trigonal zirconium tantalum germanide Zr$_{3}$TaGe$_{2}$ [P-3m1]; r2SCAN meta-GGA; volume 18.9 Å³/atom
rhombohedral SrBiFeNbO$_{6}$ [R3]; r2SCAN meta-GGA; volume 13.2 Å³/atom
orthorhombic Zn$_{2}$Cd$_{2}$S$_{3}$Se [Pmm2]; r2SCAN meta-GGA; volume 23.1 Å³/atom
trigonal CsAlAsH [P3m1], +2.4% biaxial strain in the (0001) plane; PET-OMat-S+D3(BJ) (machine-learned potential); volume 25.2 Å³/atom
cubic strontium yttrium iron oxide Sr$_{2}$YFeO$_{6}$ [Fm-3m]; r2SCAN meta-GGA; volume 13.0 Å³/atom
CsAlTe2 [Ama2]; r2SCAN meta-GGA; volume 46.4 Å³/atom
rhombohedral indium tin selenide In$_{4}$SnSe$_{8}$ [R3m], +1.5% uniaxial strain along [1-100]; r2SCAN meta-GGA; volume 27.5 Å³/atom
monoclinic HgZn$_{3}$SSe$_{3}$ [Cm], -1.2% biaxial strain in the (001) plane; DFT (PBEsol); volume 22.8 Å³/atom
hexagonal B2Ni3Sm [#191]; MACE-MPA-0 (machine-learned potential) (remark: doubtful: it relaxed to a cell whose proportions differ from the given one's by over 8%); volume 11.5 Å³/atom
TiBi [Pm-3m]; DFT (PBEsol); volume 21.0 Å³/atom
SrAl2S4 [I422]; DFT (PBEsol); volume 22.7 Å³/atom
tetragonal Ti$_{8}$Ru$_{3}$Ag intermetallic [P4/mmm]; DFT (PBEsol); volume 15.3 Å³/atom